Relaxed structures from a DFT study of these cases, among others:
- the reaction OH(surface) + HF(g) → F(surface) + H2O(g) on hydroxylated α-Al2O3(1-102), with 4.1 terminal OH and 4.1 bridging OH per nm², after replacing 0.8 OH per nm² by F
- the reaction OH(surface) + 1/2 F2(g) → F(surface) + 1/2 O2(g) + 1/2 H2(g) on hydroxylated α-Al2O3(1-102), with 4.1 terminal OH and 4.1 bridging OH per nm², after replacing 0.8 OH per nm² by F
- the reaction OH(surface) + HF(g) → F(surface) + H2O(g) on hydroxylated α-Al2O3(1-102), with 4.1 terminal OH and 4.1 bridging OH per nm², after replacing 2.5 OH per nm² by F
- the reaction OH(surface) + 1/2 F2(g) → F(surface) + 1/2 O2(g) + 1/2 H2(g) on hydroxylated α-Al2O3(1-102), with 4.1 terminal OH and 4.1 bridging OH per nm², after replacing 2.5 OH per nm² by F
- the removal of one surface atom as AlF3(g) on hydroxylated α-Al2O3(1-102), with 4.1 terminal OH and 4.1 bridging OH per nm², after replacing 2.5 OH per nm² by F
- the reaction OH(surface) + HF(g) → F(surface) + H2O(g) on hydroxylated α-Al2O3(1-102), with 4.1 terminal OH and 4.1 bridging OH per nm², after replacing 5.8 OH per nm² by F
- the reaction OH(surface) + 1/2 F2(g) → F(surface) + 1/2 O2(g) + 1/2 H2(g) on hydroxylated α-Al2O3(1-102), with 4.1 terminal OH and 4.1 bridging OH per nm², after replacing 5.8 OH per nm² by F
- the removal of one surface atom as AlF3(g) on hydroxylated α-Al2O3(1-102), with 4.1 terminal OH and 4.1 bridging OH per nm², after replacing 5.8 OH per nm² by F

They can include metastable forms and reference structures, such as a clean host or a free molecule. Learned potentials proposed many of the starting structures, and made any amorphous part.

The surface at one coverage (Al60F10H10O90), relaxed in r2SCAN+rVV10 with the first 65 atoms held:
170
Lattice="10.7983 0 0 0.6738 11.2722 0 0 0 33" pbc="T T F"
H 9.309 0.597 2
H 5.128 2.852 2.002
H 0.938 5.106 2
H 7.551 7.364 2.001
H 3.372 9.616 2.002
O 9.184 0.006 2.743
O 5 2.26 2.744
O 0.815 4.515 2.743
O 7.428 6.771 2.744
O 3.245 9.024 2.744
H 6.199 1.309 3.363
H 2.016 3.564 3.362
H 8.631 5.818 3.363
H 4.444 8.073 3.362
H 11.059 10.328 3.363
O 6.59 0.655 4.027
O 2.406 2.909 4.026
O 9.019 5.164 4.027
O 4.834 7.418 4.027
O 0.65 9.673 4.026
O 1.939 0.255 4.116
O 8.552 2.51 4.116
O 4.368 4.764 4.116
O 10.981 7.018 4.116
O 6.796 9.273 4.116
Al 8.48 0.653 4.254
Al 4.296 2.907 4.255
Al 10.91 5.162 4.255
Al 6.725 7.416 4.255
Al 2.541 9.671 4.255
Al 1.013 1.689 4.575
Al 7.627 3.944 4.575
Al 3.443 6.198 4.575
Al 10.056 8.452 4.575
Al 5.872 10.707 4.576
O 10.252 0.896 5.113
O 4.387 1.123 5.067
O 6.068 3.15 5.114
O 0.202 3.378 5.067
O 1.883 5.405 5.114
O 6.816 5.633 5.067
O 8.497 7.659 5.114
O 2.631 7.887 5.067
O 4.312 9.914 5.114
O 9.245 10.141 5.067
Al 2.867 0.288 5.807
Al 9.481 2.543 5.807
Al 5.297 4.797 5.807
Al 1.112 7.052 5.807
Al 7.726 9.306 5.807
Al 6.195 1.466 5.877
Al 2.01 3.721 5.877
Al 8.624 5.976 5.878
Al 4.439 8.23 5.877
Al 11.053 10.484 5.877
O 7.992 1.322 6.22
O 1.82 1.793 6.235
O 3.807 3.576 6.22
O 8.433 4.047 6.235
O 10.421 5.831 6.22
O 4.249 6.301 6.235
O 6.236 8.085 6.22
O 10.862 8.556 6.235
O 2.051 10.34 6.22
O 6.678 10.811 6.236
O 10.111 2.159 7.534
O 5.904 4.415 7.541
O 1.73 6.656 7.54
O 8.336 8.919 7.531
O 4.149 11.172 7.545
O 5.481 1.726 7.559
O 1.32 3.962 7.569
O 7.914 6.236 7.551
O 3.727 8.483 7.562
O 10.348 10.736 7.554
Al 8.59 0.932 7.91
Al 1.112 2.067 7.938
Al 4.414 3.187 7.91
Al 7.713 4.298 7.917
Al 11.026 5.405 7.896
Al 3.538 6.549 7.929
Al 6.836 7.708 7.899
Al 10.136 8.827 7.924
Al 2.636 9.957 7.901
Al 5.959 11.091 7.935
O 7.087 0.089 8.591
O 1.233 0.35 8.617
O 7.836 2.598 8.562
O 9.527 4.603 8.618
O 3.671 4.854 8.643
O 5.339 6.865 8.643
O 10.275 7.109 8.61
O 1.15 9.113 8.631
O 6.084 9.371 8.615
O 2.925 2.355 8.663
Al 3.046 0.647 9.339
Al 6.388 1.763 9.341
Al 9.646 2.863 9.323
Al 5.468 5.149 9.349
Al 8.768 6.275 9.284
Al 1.276 7.401 9.29
Al 4.586 8.537 9.304
Al 7.88 9.707 9.336
Al 11.181 10.824 9.325
Al 2.201 3.987 9.414
O 4.844 0.539 9.726
O 9.45 0.98 9.678
O 5.32 3.244 9.717
O 7.281 5.068 9.695
O 1.095 5.469 9.677
O 3.082 7.299 9.723
O 7.704 7.752 9.664
O 9.685 9.561 9.702
O 3.508 9.983 9.69
O 0.674 2.805 9.764
O 8.93 3.153 10.926
O 2.255 0.858 11.022
O 6.999 1.31 10.95
O 9.361 5.86 10.991
O 0.532 7.64 10.999
O 5.181 8.188 10.997
O 0.988 10.337 10.995
O 2.87 3.7 11.081
O 4.828 5.439 11.077
O 7.186 9.935 11.069
Al 7.961 4.539 11.331
Al 0.389 5.726 11.312
Al 7.005 8.092 11.296
Al 2.786 10.245 11.328
Al 4.729 3.445 11.443
Al 3.671 6.827 11.422
Al 10.256 9.137 11.391
Al 5.601 0.313 11.484
Al 8.711 1.436 11.545
Al 1.016 2.353 11.556
O 4.658 1.783 12.127
O 7.141 6.488 12.141
O 10.481 1.397 12.214
O 0.505 4.112 12.181
O 2.158 6.098 12.184
O 8.764 8.336 12.17
O 2.88 8.599 12.177
O 9.511 10.842 12.208
O 6.446 3.964 12.268
O 4.499 10.587 12.332
Al 3.141 1.071 12.602
Al 8.898 6.589 12.648
Al 1.297 7.719 12.697
Al 4.687 8.784 12.675
Al 11.28 10.976 12.705
Al 2.336 4.231 12.813
Al 5.67 5.663 12.828
Al 8.125 9.964 12.986
O 2.132 2.412 13.091
O 4.556 7.029 13.1
O 11.189 9.181 13.088
F 6.301 0.021 13.155
F 8.167 2.159 13.192
F 4.107 4.335 13.218
O 8.726 4.797 13.221
O 10.643 6.438 13.195
F 6.413 8.843 13.187
F 2.221 11.067 13.219
Al 10.544 4.634 13.79
Al 7.404 3.641 13.877
F 1.528 4.739 14.336
F 6.394 5.22 14.368
F 8.539 9.634 14.561
F 10.067 3.764 15.119
F 6.931 2.928 15.282

The surface at one coverage (Al60F10H10O90), relaxed in r2SCAN+rVV10 with the first 65 atoms held:
170
Lattice="10.7983 0 0 0.6738 11.2722 0 0 0 33" pbc="T T F"
H 9.309 0.597 2
H 5.128 2.852 2.002
H 0.938 5.106 2
H 7.551 7.364 2.001
H 3.372 9.616 2.002
O 9.184 0.006 2.743
O 5 2.26 2.744
O 0.815 4.515 2.743
O 7.428 6.771 2.744
O 3.245 9.024 2.744
H 6.199 1.309 3.363
H 2.016 3.564 3.362
H 8.631 5.818 3.363
H 4.444 8.073 3.362
H 11.059 10.328 3.363
O 6.59 0.655 4.027
O 2.406 2.909 4.026
O 9.019 5.164 4.027
O 4.834 7.418 4.027
O 0.65 9.673 4.026
O 1.939 0.255 4.116
O 8.552 2.51 4.116
O 4.368 4.764 4.116
O 10.981 7.018 4.116
O 6.796 9.273 4.116
Al 8.48 0.653 4.254
Al 4.296 2.907 4.255
Al 10.91 5.162 4.255
Al 6.725 7.416 4.255
Al 2.541 9.671 4.255
Al 1.013 1.689 4.575
Al 7.627 3.944 4.575
Al 3.443 6.198 4.575
Al 10.056 8.452 4.575
Al 5.872 10.707 4.576
O 10.252 0.896 5.113
O 4.387 1.123 5.067
O 6.068 3.15 5.114
O 0.202 3.378 5.067
O 1.883 5.405 5.114
O 6.816 5.633 5.067
O 8.497 7.659 5.114
O 2.631 7.887 5.067
O 4.312 9.914 5.114
O 9.245 10.141 5.067
Al 2.867 0.288 5.807
Al 9.481 2.543 5.807
Al 5.297 4.797 5.807
Al 1.112 7.052 5.807
Al 7.726 9.306 5.807
Al 6.195 1.466 5.877
Al 2.01 3.721 5.877
Al 8.624 5.976 5.878
Al 4.439 8.23 5.877
Al 11.053 10.484 5.877
O 7.992 1.322 6.22
O 1.82 1.793 6.235
O 3.807 3.576 6.22
O 8.433 4.047 6.235
O 10.421 5.831 6.22
O 4.249 6.301 6.235
O 6.236 8.085 6.22
O 10.862 8.556 6.235
O 2.051 10.34 6.22
O 6.678 10.811 6.236
O 10.107 2.155 7.541
O 5.905 4.395 7.544
O 1.724 6.661 7.525
O 8.347 8.918 7.542
O 4.152 11.171 7.545
O 5.495 1.714 7.565
O 1.318 3.975 7.557
O 7.912 6.231 7.551
O 3.729 8.498 7.552
O 10.341 10.739 7.569
Al 8.593 0.935 7.915
Al 1.131 2.067 7.934
Al 4.41 3.178 7.904
Al 7.711 4.306 7.92
Al 11.03 5.429 7.91
Al 3.521 6.564 7.931
Al 6.815 7.682 7.889
Al 10.165 8.821 7.926
Al 2.629 9.957 7.913
Al 5.956 11.069 7.929
O 7.098 0.075 8.611
O 1.223 0.353 8.626
O 2.93 2.346 8.626
O 7.845 2.602 8.613
O 9.519 4.604 8.628
O 3.674 4.854 8.632
O 5.336 6.849 8.606
O 10.261 7.112 8.577
O 1.14 9.118 8.632
O 6.089 9.359 8.631
Al 3.037 0.642 9.338
Al 6.373 1.747 9.331
Al 9.693 2.874 9.306
Al 8.802 6.286 9.296
Al 1.266 7.388 9.324
Al 4.543 8.528 9.314
Al 7.926 9.654 9.287
Al 11.181 10.811 9.348
Al 2.18 4.05 9.363
Al 5.435 5.161 9.353
O 4.851 0.534 9.721
O 9.453 0.998 9.723
O 0.704 2.804 9.705
O 5.301 3.211 9.719
O 7.262 5.077 9.691
O 1.073 5.487 9.686
O 3.068 7.31 9.677
O 7.702 7.739 9.667
O 3.501 10.005 9.706
O 9.7 9.565 9.772
O 2.385 0.924 11.029
O 6.95 1.258 10.979
O 9.02 3.191 10.969
O 2.86 3.584 11.018
O 9.311 5.919 11.017
O 0.537 7.64 10.955
O 5.094 8.084 10.959
O 1.023 10.36 11.015
O 4.813 5.46 11.07
O 7.176 9.85 11.064
Al 6.791 8.017 11.174
Al 7.952 4.568 11.278
Al 5.515 0.207 11.416
Al 1.331 2.419 11.411
Al 4.684 3.418 11.42
Al 2.855 10.261 11.427
Al 8.661 1.422 11.511
Al 0.543 5.924 11.521
Al 3.632 6.986 11.465
Al 10.481 9.057 11.46
F 2.884 8.594 12.006
F 4.672 10.59 12.046
O 6.412 3.937 12.121
O 0.536 4.138 12.119
O 2.289 5.965 12.087
O 10.643 1.637 12.203
O 9.643 11.009 12.222
O 4.694 1.71 12.313
O 7.078 6.663 12.292
O 8.892 8.452 12.385
Al 8.206 10.101 12.554
Al 5.665 5.582 12.748
Al 8.894 6.588 12.668
Al 0.688 11.165 12.652
Al 9.88 3.287 12.843
Al 2.356 4.314 12.782
Al 2.978 1.029 12.931
O 2.161 2.544 13.131
F 4.17 4.254 13.142
O 8.583 4.717 13.076
O 2.403 11.032 13.09
O 8.447 2.251 13.203
F 4.521 6.833 13.162
F 11.157 9.447 13.182
O 6.955 11.085 13.241
O 10.549 6.397 13.29
Al 7.255 3.5 13.74
Al 5.543 1.247 13.935
F 6.365 5.105 14.31
F 3.948 0.719 14.458
F 10.43 3.78 14.542
F 1.903 4.955 14.454
O 6.255 2.517 14.732
Al 11.047 5.444 14.653
F 10.674 6.028 16.136
